Simulation summary

crystal & symmetry & case & theory & remark & result \\
\hline
Si$_{4}$O$_{5}$N$_{2}$ in non-crystalline form & - & one H2O molecule, bottleneck of one cell, ring = 8 Si + 3 N + 5 O, d(bottleneck center–nearest atom) = 2.07 Å in the unperturbed host, guest–host d$_{min}$ = 1.73 Å for H···O & transition-state theory on r²SCAN+rVV10 & not checked against measurements; a learned potential made the glass; may hold only below about 10^2 Pa; for the intact gas, which may also react with the glass; a lower path may be missing; uncertain by an order of magnitude or more; a real film may be far more permeable & log_10 of the 25 °C dilute-gas permeability through that cell, expressed in mol s⁻¹ m⁻¹ Pa⁻¹ -33.3 \\
substrate-free Hf$_{0.5}$Zr$_{0.5}$O$_{2}$ film 6 cation layers thick, cut parallel to the (100) plane of the non-polar Pbcn crystal & - & uncapped, strained +3% along both in-plane axes, Hf and Zr each occupying every other cation plane, face indexed on a 4.9 × 5.7 × 5.2 Å lattice & one-shot HSE06 on r²SCAN+rVV10 orbitals and geometries & not checked against measurements; the k-mesh can miss a band edge & ionization energy averaged over both surfaces 8.52 eV; E$_{vac}$ − E$_{CBM}$ averaged over both faces 2.72 eV; theoretical band-gap energy (counting any surface states) 5.80 eV \\
dissociative ionization of gaseous PH$_{2}$(NH$_{2}$) into PH(NH$_{2}$) + H⁺ + 2 e⁻ by electron impact & - & - & CCSD(T)//ωB97X-D3(BJ) & not checked against measurements; a structure keeps a stray imaginary mode & thermochemical threshold at 0 K 16.78 eV \\
clean (0001) surface of ruthenium & - & H2O adsorbed on a full inhibitor layer of acetic acid (bound by AcOH → C2H3O2* + ½ H2; 7.6 per nm²), simulation cell cross-section 1.57 nm² & optB88-vdW//r²SCAN+rVV10 & r2SCAN+rVV10 missed its lab check on layers' densities and losses; includes a rearrangement of the surface & energy change on adsorption of the intact molecule (negative if bound) -0.43 eV \\
Cu impurity at the Σ9 (221)[1-10] symmetric tilt grain boundary in face-centered cubic Rh & - & substituted for Rh where the boundary is most open, one solute atom per 0.87 nm² of grain boundary & r2SCAN & this method missed its lab check & energy change on moving the solute from a substitutional site in bulk Rh to the segregation site -0.12 eV \\
β-Si$_{3}$N$_{4}$(0001) (NH$_{2}$: 6.0 nm⁻², NH: 6.0 nm⁻²) & - & band of the wag of NH2 bonded to two Si (one mode per cell) at the reacting site after the step N-MoF5* + N2H4 → N-MoF4(NHNH2)* + HF (earlier: MoF6 binds at N-H and loses F as HF; one surface proton had also moved), supercell cross-section 1.5 nm² & rev-vdW-DF2 & not checked against measurements; the product may have lower forms & infrared intensity I$_{⊥}$ (per cell, field perpendicular to the surface plane) 8.8 km/mol \\
low-density a-InGaZnO$_{4}$ model with ρ = 5.24 g·cm⁻³ & - & O atom (bonded to 1 In, 1 Ga and 1 Zn; 2.93 Å from the defect) at an O vacancy holding two H (charge +2; as one H on metal and a hydroxyl; the missing O was bonded to 1 In, 1 Ga and 1 Zn; nearest metals Ga at 1.6 Å, Zn at 2.0 Å, Zn at 3.0 Å, In at 3.0 Å and In at 3.6 Å) & r2SCAN & such values missed their lab check; a learned potential made the glass & ¹⁷O C_Q 5.32 MHz; asymmetry parameter of the nuclear quadrupole interaction 0.28 \\
ZnEt2 adsorbed on amorphous HfO2 with 6.7 OH per nm² & - & adsorbed without dissociation, 0.84/nm² & r²SCAN+rVV10 & one small patch, and a learned potential made the glass & Bader net charge on the adsorbed molecule or its fragments -0.04 e; vacuum level shift ΔE$_{vac}$ due to adsorption 0.34 eV \\
zirconium-doped R3m InGaZnO$_{4}$ with a dopant concentration of 1.4×10²¹ cm⁻³ (11.1% of the zinc sites) & - & crystalline, Ga and Zn in distinct layers, ordered neutral dopants, lattice constants fixed at pristine r2SCAN values, SOC neglected & HSE06 on r²SCAN geometries & this method missed its lab check & optical effective mass along the c axis (undoped host, rigid bands, same electron concentration) 1.05 mₑ; m$_{opt}$,⊥c (undoped host, RBA, matched electron concentration) 0.514 mₑ \\
bare Mo(110) & - & Mo(CO)6 adsorbed on a full inhibitor layer of 2,2,6,6-tetramethyl-3,5-heptanedione (enol) (bound by Hthd → C11H19O2* + ½ H2; 1.3 per nm²), 1.54 nm² cell & r²SCAN+rVV10 & not checked against measurements; it binds more strongly between the inhibitors & energy change on adsorption of the intact molecule (negative if bound) -0.53 eV \\
third transition state in the aqueous cleavage of the Si-N bond of Si(NH2)(OH)2-NH2 (a cluster model of silicon nitride) by F⁻ & - & 3 further explicit waters, etchant at 1 mol/L, associative path; at this point: H transfer & ωB97M-V/SMD//B3LYP-D4 & - & Si-N Wiberg bond order (bond to the leaving group) 0.35; partial charge on the central Si from IAO population analysis 1.83 e; IAO partial charge of the leaving nitrogen atom -0.77 e \\
clean (110) surface of tungsten & - & reaction HfCpCl3 → Hf(C5H5)Cl2* + Cl* (HfCpCl3 = trichloro(cyclopentadienyl)hafnium) at a full inhibitor layer of acetylacetone (enol) (bound by Hacac → C5H7O2* + ½ H2; 2.7 per nm²), less one molecule per cell,, simulation cell cross-section 1.48 nm² & r²SCAN+rVV10 & not checked against measurements & energy of the transition state with respect to the separated reactants -2.21 eV; ΔE‡ (from the adsorbed state) 0.34 eV; E(adsorbed products) − E(separated reactants) -2.38 eV \\
Si(100)-(2×1) with mixed OH/H termination, one OH and one H on every dimer, all OH on a common side of the row & - & etch step (*Si)2(*SiH)Si(OH) + HF(g) + HF(g) → (*Si)2(*SiH)SiF + HF(g) + H2O(g) (HF replacing OH, with a second HF as the proton's relay), 1.18 nm^2 surface supercell & HSE06-D3(BJ)//r²SCAN+rVV10 & r2SCAN+rVV10 missed its lab check on barriers; a barrierless path may exist; a higher saddle may lie on the way; the saddle covers only a later part of the step; the saddle covers only part of the step & reverse activation energy from the adsorbed products 0.56 eV \\
monoanion [CrCl(OH)$_{3}$(H$_{2}$O)$_{2}$]⁻ in water solution & - & octahedral structure, 2S + 1 = 4 & ωB97M-V/SMD//B3LYP-D4 with no outer waters & - & WBI of the Cr-Cl bond 0.36; minimum Cr–OH Wiberg bond order 0.54; largest Cr–hydroxide Wiberg bond order 0.57; Cr–O(water) Wiberg bond order 0.21 \\
regular Si-O bond near the interface of SiO2 on Si0.75Ge0.25(001) strained to Si & - & 0.6 Å into the Si0.75Ge0.25 from interface 1, total charge 0, reaction: Si-O + H2O → Si-OH + H-O & r2SCAN & one path at one site in one model; not checked against measurements & E$_{IS}$ relative to neutral site + H$_{2}$O(g) -0.07 eV; apparent activation energy relative to the separated neutral site and gas-phase H$_{2}$O 1.57 eV \\
antipolar orthorhombic (Pbca) HfO$_{2}$ doped with 6.25 cat.% Ba, charge-compensated by oxygen vacancies on 3.12% of the O sites & - & zero external stress, random alloy modelled by one Hf$_{30}$Ba$_{2}$O$_{62}$ SQS & HSE06 on r²SCAN+rVV10 geometries & not checked against measurements & highest occupied electronic level measured from that of the polar Pca2_1 structure, with energies lined up at the anions -0.10 eV; conduction-band offset relative to the polar Pca21 phase (anion-aligned) 0.21 eV \\
the gas-phase ion-pair formation e⁻ + FeH2 → FeH⁺ + H⁻ + e⁻ & - & - & CCSD(T)//ωB97X-D3(BJ) & not checked against measurements & thermochemical threshold at 0 K 9.68 eV \\
amorphous InGaZnO_x (In/Ga/Zn molar ratio 3/1/1) & - & In atom (bonded to 4 O; 3.91 Å from the defect) at interstitial H (charge -1; as H on metal; nearest metals In at 1.8 Å, In at 2.2 Å, Ga at 2.9 Å, In at 3.0 Å and Zn at 3.7 Å) & HSE06 on r²SCAN geometries & such values missed their lab check, which had only other elements; a learned potential made the glass; usually not the lowest form at this charge; includes a lasting rearrangement of the glass & ¹¹⁵In quadrupolar coupling constant C_Q 223 MHz \\
polar o-ZrO$_{2}$ with 12.5% of the cations replaced by La and 3.12% of the O sites left vacant as compensation & - & cell and ions relaxed to zero stress, single Zr$_{28}$La$_{4}$O$_{62}$ SQS cell, single-domain state, 1 along the long axis, 3 along P measured from the fluorite phase & PBEsol & not checked against measurements; the polar phase is strongly distorted & d31 0.9 pm/V; d32 -1.8 pm/V; d15 3.2 pm/V; d24 12.8 pm/V \\
the gas-phase reaction AsI3 + NH3 → AsI2(NH2) + HI & - & - & r²SCAN-D4//PBE0-D3(BJ) & not checked against measurements & heat of reaction at 298 K (ΔH, negative if exothermic) 63.9 kJ mol⁻¹ \\
one absorbed water molecule (undissociated or split into a hydroxyl pair) in an amorphous oxide with cation ratio In:Ga:Zn = 2:1:1 & - & at a site beside a void where it rests at charge 0 as two hydroxyls, with O bonded to Zn at 2.06 Å, In at 2.11 Å, and O bonded to Ga at 1.85 Å, Zn at 2.04 Å & HSE06 (relaxed in HSE06) & a learned potential made the glass; not checked against measurements, and a related check on crystals missed; one site in one model & ΔE(molecule → 2 OH) -0.41 eV \\
Si3N4 on the polar faces of Al0.25Ga0.75N & - & N atom (bonded to 1 Si at 1.88 Å, 1 Al at 1.89 Å and 2 Ga at 1.98 to 2.04 Å; 5.2 Å from the defect's centre; 0.7 Å into the Al0.25Ga0.75N from the interface at the N face (000-1) of Al0.25Ga0.75N) at an N vacancy (charge -1; 1.8 Å into the amorphous Si3N4 from the interface at the N face (000-1) of Al0.25Ga0.75N) in a stack & PBEsol ΔSCF on HSE06 geometries & atoms' shifts narrowly missed their lab check; one small model of the interface & N 1s CLS vs. the same atom with the defect absent 1.56 eV; N 1s chemical shift due to initial-state effects, relative to the same atom in the defect-free system 1.60 eV; screening part of the defect-induced N 1s core-level shift (same atom, with vs. without the defect) -0.04 eV \\
polar o-HfO$_{2}$ with 6.25% of the cations replaced by Lu and 1.56% of the O sites left vacant as compensation & - & unstressed, one Hf$_{30}$Lu$_{2}$O$_{63}$ SQS, uniform polarization inversion, SA-type oxygen displacement across the cation planes, Pbcm structure on the path & r²SCAN+rVV10 & - & volume per cation site at the transition state 32.61 Å^3; theoretical band-gap energy (at the transition state) 3.64 eV \\
orthorhombic ZrAl & Cmcm, no. 63 & V_ZrV_Al & RPBE + transition-state theory with r²SCAN vibrations & the same calculation in r2SCAN missed its lab check on diffusion in compounds; a lower path may exist & log10 of the defect diffusion coefficient along the b axis in cm²/s at 300 °C -18.7 \\
gas-phase dissociative electron attachment e⁻ + InCl3(PMe3) → InCl2(PMe3) + Cl⁻ & - & - & ωB97M-V//ωB97X-D3(BJ) & not checked against measurements & thermochemical threshold at 0 K 0.48 eV \\
gas-phase dissociation GaMe2Cl → GaMeCl + CH3 & - & - & CCSD(T)//ωB97X-D3(BJ) & not checked against measurements & BDE at 0 K 3.23 eV \\
breaking of the silicon–silicon bond in SiH(SiH$_{3}$)$_{2}$-SiH$_{3}$ (a molecular model of silicon) by the F⁻ anion with the NH$_{4}$⁺ cation in water & - & explicit solvation by 3 extra waters, 1 molar etchant in preassociated form, associative channel & ωB97M-V/SMD//B3LYP-D4 & this method missed its lab check & G(product complex) − G(separated reactants) at 25 °C -18.6 kJ mol⁻¹ \\
4H-SiC & P6$_{3}$mc, no. 186 & Si-site Ru (Ru$_{\mathrm{Si}}$), 4H polytype, Si(h) site, q = 0 & PBEsol (partly with r²SCAN force constants) + T-matrix & not checked against measurements; from a small supercell, whose images affect the defect strongly & frequency of resonant phonon scattering 4.2 THz \\
amorphous Ga2O3 & - & O atom (neighbours Ga at 1.87 Å (which has 5 O), Ga at 1.89 Å (5 O), Ga at 1.89 Å (4 O); 2.71 Å from the defect) at an O vacancy (charge +2; the missing O was bonded to 3 Ga; nearest metals Ga at 1.9 Å, Ga at 2.1 Å, Ga at 2.3 Å, Ga at 3.0 Å and Ga at 3.1 Å), 1 eV broadening, energy scale calibrated to ZnO's measured peak & LAK with a full core hole on r²SCAN geometries & such values missed their lab check; a learned potential made the glass; includes a lasting rearrangement of the glass & oxygen K-edge XAS onset (0.25 Mb cross-section threshold) 532.88 eV; normalized first moment of the O K-edge XAS spectrum over 528–548 eV 539.11 eV; energy of the 1st of 3 peaks in the oxygen K-edge X-ray absorption spectrum 534.9 eV; O K-edge NEXAFS peak energy (2nd peak out of 3) 541.0 eV; O K-edge XANES peak position (peak 3 of 3) 546.8 eV \\
gas-phase reaction Si(CH3)3(OCH3) + B(OH)(OSiH3)2 → Si(CH3)3(OB(OSiH3)2) + CH3OH & - & second reactant: a molecular model of boron's hydroxyl; surface modeled: silica & ωB97M-V//ωB97X-D3(BJ) & - & Eckart tunneling correction factor for the highest transition state at 100 °C 1; Eckart tunneling correction factor for the highest transition state at 200 °C 1; Eckart tunneling correction factor for the highest transition state at 300 °C 1; Eckart tunneling correction factor for the highest transition state at 400 °C 1 \\
clean RuAl(110) & - & surface Ru atom (bonded to 6 Al and 4 Ru, and to O of the adsorbate; 0.1 Å above the adsorbate-free surface's top heavy atom) beside intact adsorbed SOCl2, surface coverage 1.00 nm⁻² & RPBE ΔSCF on r²SCAN+rVV10 geometries & its lab check passed, but had no case like this; partly dissociated, with a bond stretched by over 18%; its calibration, in a metal, may not carry over; at best metastable, as a reacted form is lower & Fermi-referenced Ru 3d5/2 XPS binding energy calibrated to a single measured peak 278.91 eV \\
reaction Ir(CH2CHCHCH2)(Cp)* + O* → Ir(CH2CHCHCH2)* + cyclo[CH(O)CHCHCHCH]* on Ir(211) & - & - & optB88-vdW//rev-vdW-DF2 & the same calculation in rev-vdW-DF2 missed its lab check; the barrier may be far too high, as the path may not begin at the reactant's lowest pose; DFT didn't follow the whole path & E$_{a}$ relative to separately adsorbed reactants 3.70 eV \\